DFT results

## monoclinic Na$_3$CePu$_2$Se$_6$ [C2/m, #12]
r2SCAN+rVV10 results
formation energy: -1.83 eV per atom